Calculated properties

r2SCAN predicts that CaI₄La₂Pb in Imm2 has a density of 5.09 g cm⁻³, a formation energy with respect to competing phases of 128 meV/atom, an energy of cohesion of 3.67 eV atom⁻¹ and a density of states at the Fermi energy of 0.09 per eV per atom.

PBEsol predicts that NbSbSi in P4/nmm has a 300 K nanowire resistivity for a square cross section 8 nm on a side of 60.5 micro-ohm cm.

a constant relaxation time in r²SCAN predicts that Hg₅O₂ in P-1 (temperature: 600) has an undoped Seebeck coefficient at 600 K of -30 μV K⁻¹.

r2SCAN gives Li6InSb in P4/mmm a ΔEf of -0.49 eV atom⁻¹.